Task: estimate the r2SCAN ΔSCF on r2SCAN+rVV10 geometries result for an N atom (in C4H13N2Si; bonded to 2 C and Si) of the adsorbed product of the step SiH(NMe2)3 → SiH(NMe2)2* + NMe2* on clean TiN(100) surface (coverage 0.86 per nm²) (remark: its lab check passed, but had no case like this; the program warned about the relaxation's electronic state; the product may have lower forms; the hole is probably overscreened in this small cell).
Answer: core-level N 1s binding energy (from the Fermi level, calibrated to one measured line) 399.05 eV, core-level N 1s binding-energy shift (relative to the substrate's own line) 1.83 eV and final-state (screening) part of the N 1s shift (relative to the substrate's own line) 1.97 eV

Q: What does PBEsol ΔSCF on r2SCAN geometries give for a niobium–vacancy defect pair (Nb_Mo–V_S) in 2H-molybdenum disulfide (2H polytype, at the measured lattice, charge -1, atom: Nb with 5 S at 2.41 to 2.43 Å and 2 Mo at 3.09 Å, part of the defect) (remark: such values missed their lab check, which had only other elements)?
A: The core-level Nb 3d binding-energy shift (relative to Nb on Mo's site at charge -1) is 0.03 eV.

Task: estimate the B3LYP-D4/C-PCM result for transition state 2 of the aqueous-phase Ga(OH)2(H2O)-OGa(OH)2(H2O) + H3PO4 reaction (Ga–O scission, cluster model of Ga2O3) (3 further explicit waters, etchant at 1 mol/L, a path on which the metal first binds the new group; at this point: Ga-O breaks).
Answer: Ga-O distance (bond to the leaving group) 2.689 Å and magnitude of the imaginary frequency 54 cm-1

Q: What does HSE06 on r2SCAN geometries give for an O atom (bonded to 2 Ga; 2.00 Å from the defect) at interstitial H (charge -1; as a hydroxyl; nearest metals Ga at 2.4 Å, Ga at 2.6 Å, Ga at 3.0 Å, Ga at 3.4 Å and Ga at 3.4 Å) in a-Ga2O3 (remark: such values missed their lab check; a learned potential made the glass; metals trap two of the electrons; includes a lasting rearrangement of the glass)?
A: The quadrupole coupling C_Q of ¹⁷O is 4.99 MHz.

Q: What does DD-PBE0 on HSE06 geometries give for iron on the germanium site (Fe_Ge) in tetragonal germanium dioxide (charge 0, spin 1, about D2h symmetry, nucleus: Ge with 6 O at 1.87 to 1.91 Å, 2.86 Å from the atom with the most spin, mean of 2 alike) (remark: the isotropic part lacks core polarization)?
A: The isotropic ⁷³Ge hyperfine coupling a is 1.20 MHz and the axial ⁷³Ge hyperfine coupling b (A∥ = a + 2b) is -0.11 MHz.

Q: What does rev-vdW-DF2//r2SCAN+rVV10 give for the reaction O-H* + B(OiPr)3 → O-B(OiPr)2* + iPrOH (first ligand exchange) on hydroxylated α-Al2O3(0001), with 15.3 bridging OH per nm² (1.37 nm² cell) (remark: r2SCAN+rVV10 missed its lab check on barriers; a higher saddle may lie on the way; a lower path may exist)?
A: The activation barrier (from the adsorbed state) is 1.37 eV, the transition-state energy (relative to the separated reactants) is 0.52 eV, the reverse barrier (from the adsorbed products) is 1.29 eV and the overall barrier (largest rise from any state to a later one, desorption included) is 1.37 eV.

Q: What does optB88-vdW//rev-vdW-DF2 give for the reaction Sc(MeCp)3* → Sc(MeCp)2* + (MeCp)* on Al/Sc-terminated Al3Sc(111) precovered with 6.9 H per nm² (2.03 nm² cell) (remark: the same calculation in rev-vdW-DF2 missed its lab check on clean surfaces' barriers; the barrier may be too high, as the path starts above the reactants' lowest state; the surface itself rearranges; the search may have missed a lower arrangement of the layer; no saddle was found on the path; the clean surface's value is doubtful)?
A: The energy of the proposed path's top less that on the clean surface, both relative to the gas is -0.02 eV.

Task: estimate the HSE06 on r2SCAN geometries result for an O atom (bonded to 1 In, 1 Ga and 1 Zn at 1.82 to 2.07 Å) (the lower in coupling of 2 such) in InGaZnO4 quenched into the amorphous state at 3 K ps⁻¹ (defect-free, quenched sample 6) (remark: such values missed their lab check; a learned potential made the glass).
Answer: quadrupole coupling C_Q of ¹⁷O 4.95 MHz

Q: What does harmonic transition-state theory on optB88-vdW//rev-vdW-DF2 give for the reaction IrCp(CO)2* → IrCp(CO)* + CO* on Ir(111) precovered with 5.6 NH per nm² (1.61 nm² cell) (remark: the same calculation in rev-vdW-DF2 missed its lab check on clean surfaces' barriers; the layer rearranges into a lower form than its reference; the layer has a lower arrangement that the search missed; counts from the reactant's rearranged layer; the top may be too high, as its layer is in a higher form than the reactant's; the search may have missed a lower arrangement of the layer; may be too fast, as any rise to the separated fragments isn't counted)?
A: The log10 of the forward rate constant in s⁻¹ (200 °C) is 6.1, the log10 of the forward rate constant in s⁻¹ (300 °C) is 7.2 and the log10 of the forward rate constant in s⁻¹ (400 °C) is 8.0.

Q: What does DD-PBE0 on r2SCAN geometries give for an extra Ru atom in amorphous TiSi2O6 (charge +1, Fermi level at mid-gap, mean over cells' lowest sites) (remark: not checked against measurements; a learned potential made the glass; charge or spin leaves the guest in some cells)?
A: The solution energy (against a free Ru atom) is -3.38 eV.

Q: What does HSE06 on r2SCAN geometries give for a Ga atom (bonded to 4 O; to 5 O without the defect; 3.22 Å from the defect) at an O vacancy holding two H (charge +2; as one H on metal and a hydroxyl; the missing O was bonded to 1 Ga and 3 Zn; nearest metals Ga at 1.6 Å, Zn at 2.1 Å, Zn at 2.1 Å, Zn at 2.6 Å and In at 3.4 Å) in amorphous In-Ga-Zn oxide (In:Ga:Zn = 1:3:6) (remark: such values missed their lab check; a learned potential made the glass)?
A: The quadrupole coupling C_Q of ⁷¹Ga is 26.8 MHz.

Task: estimate the r2SCAN+rVV10 result for polar orthorhombic (Pca21) ZrO2 with Sc on 6.25% of the cation sites and W on 3.12% of the cation sites (stress-free, one quasi-random Zr29Sc2WO64 cell).
Answer: effective coordination number of Sc 6.5, mean bond length of Sc 2.152 Å, effective coordination number of Zr 6.7, mean bond length of Zr 2.144 Å, effective coordination number of W 6.2 and mean bond length of W 1.963 Å

Task: estimate the HSE06 ΔSCF on r2SCAN+rVV10 geometries result for a C atom (in a molecule with no bond to the surface; bonded to 3 H and N; one of 6 alike) of intact adsorbed HfCp(NMe2)3 on OH/H-terminated Si(100)-(2×1) (one of each per dimer, all OH on the same side of the dimer row) (coverage 0.85 per nm²) (remark: not checked against measurements; the surface is metastable, as it has a lower form).
Answer: core-level C 1s binding-energy shift (relative to C bonded to 3 H and N in gaseous HfCp(NMe2)3) -0.34 eV

Task: estimate the r2SCAN on HSE06 geometries result for a manganese–vacancy defect pair (Mn_Ga–V_N) in wurtzite gallium nitride (charge +1, spin 2, about Cs symmetry, nucleus: Mn with 3 N at 1.92 to 1.93 Å, part of the defect and with the most spin) (remark: transition-metal guests' couplings missed their lab check; the orbital term is left out, and may be large).
Answer: isotropic ⁵⁵Mn hyperfine coupling a 2.45 MHz and axial ⁵⁵Mn hyperfine coupling b (A∥ = a + 2b) 16.8 MHz

Q: What does HSE06-D3(BJ)//r2SCAN+rVV10 give for the reaction O-Sb(OEt)2* + Se(SiMe3)2 → O-Sb(OEt)(Se(SiMe3))* + SiMe3(OEt) (ligand swap with a co-reactant; following O-H* + Sb(OEt)3 → O-Sb(OEt)2* + EtOH; the grafted Sb is bonded to one O of the surface) on α-cristobalite SiO2(101) with 4.9 Q3 silanols (single Si-OH) per nm² (1.63 nm² cell) (remark: not checked against measurements; includes a rearrangement after desorption)?
A: The desorption energy of the gaseous product is -0.20 eV.

Q: What does TASK give for a Ga-site vacancy close to the interface of SiO2 on the polar Al0.25Ga0.75N faces (3.9 Å into the Al0.25Ga0.75N from interface 2, the N face, (000-1), of Al0.25Ga0.75N against SiO2, at a site bonded to 4 N) (remark: one site in one model; shallow levels aren't counted; the defect moves or rebonds away from this site)?
A: The stable charge with the Fermi level at the VBM of Al0.25Ga0.75N is 3 e and the stable charge with the Fermi level at the CBM of Al0.25Ga0.75N is -3 e.